First-principles data

Crystal	Symmetry	Functional	Result
Sn₂Mg₂La	P4/mmm, No. 123	DFT-r2SCAN	interband contribution to ε2 at 0.5 eV 38; interband contribution to ε2 at 0.75 eV 33; interband contribution to ε2 at 1 eV 27; interband contribution to ε2 at 1.25 eV 25; interband contribution to ε2 at 1.5 eV 21; interband contribution to ε2 at 2 eV 20
Mg2Au2Al	P4/mbm	DFT-r2SCAN	interband contribution to ε2 at 0.5 eV 126; interband contribution to ε2 at 0.75 eV 62; interband contribution to ε2 at 1 eV 43; interband contribution to ε2 at 1.25 eV 26; interband contribution to ε2 at 1.5 eV 16; interband contribution to ε2 at 2 eV 10
Zn₄LaGe₃	P4/mmm, No. 123	DFT-r2SCAN	interband contribution to ε2 at 0.5 eV 26; interband contribution to ε2 at 0.75 eV 31; interband contribution to ε2 at 1 eV 65; interband contribution to ε2 at 1.25 eV 49; interband contribution to ε2 at 1.5 eV 32; interband contribution to ε2 at 2 eV 22
Zn₂Au₉MgCa₂	C222, No. 21	DFT-r2SCAN	interband contribution to ε2 at 0.5 eV 63; interband contribution to ε2 at 0.75 eV 40; interband contribution to ε2 at 1 eV 37; interband contribution to ε2 at 1.25 eV 31; interband contribution to ε2 at 1.5 eV 29; interband contribution to ε2 at 2 eV 19
GaY₆P₂Se₃	C2/m, No. 12	DFT-r2SCAN	interband contribution to ε2 at 3 eV 7.1; interband contribution to ε2 at 5 eV 7.0
Ti₂ZrMgN	P4/mmm, No. 123	DFT-r2SCAN	interband contribution to ε2 at 3 eV 14; interband contribution to ε2 at 5 eV 6.4
Heusler MnNi₂Sb	Fm-3m, No. 225	DFT-r2SCAN	interband contribution to ε2 at 0.5 eV 24; interband contribution to ε2 at 0.75 eV 11; interband contribution to ε2 at 1 eV 11; interband contribution to ε2 at 1.25 eV 13; interband contribution to ε2 at 1.5 eV 13; interband contribution to ε2 at 2 eV 11
Y₂La₂S₃	C2/m, No. 12	r2SCAN+rVV10	interband contribution to ε2 at 3 eV 4.7; interband contribution to ε2 at 5 eV 3.5
Sr2Pt4Zn3In	P-4m2	DFT-r2SCAN	interband contribution to ε2 at 3 eV 8.4; interband contribution to ε2 at 5 eV 5.1
Sn₂AuSr	P2₁/m, No. 11	DFT-r2SCAN	interband contribution to ε2 at 0.5 eV 46; interband contribution to ε2 at 0.75 eV 33; interband contribution to ε2 at 1 eV 22; interband contribution to ε2 at 1.25 eV 17; interband contribution to ε2 at 1.5 eV 14; interband contribution to ε2 at 2 eV 15
Sc₆PTe₃Se₂	C2/m, No. 12	DFT-r2SCAN	interband contribution to ε2 at 3 eV 6.0; interband contribution to ε2 at 5 eV 8.5
In₃Ni	Pnma, No. 62	DFT-r2SCAN	interband contribution to ε2 at 0.5 eV 75; interband contribution to ε2 at 0.75 eV 63; interband contribution to ε2 at 1 eV 56; interband contribution to ε2 at 1.25 eV 52; interband contribution to ε2 at 1.5 eV 42; interband contribution to ε2 at 2 eV 27